Computed values

| crystal | system | functional | remark | nuclear quadrupole coupling constant C_Q of ¹⁷O [MHz] | ηQ |
|---|---|---|---|---|---|
| amorphous InGaZnO4 of low density (5.53 g/cm³) | O atom (bonded to 1 In, 1 Ga and 2 Zn at 1.88 to 2.26 Å), defect-free, quenched sample 4 | DFT-r2SCAN | such values missed their lab check; a learned potential made the glass | 3.19 | 0.16 |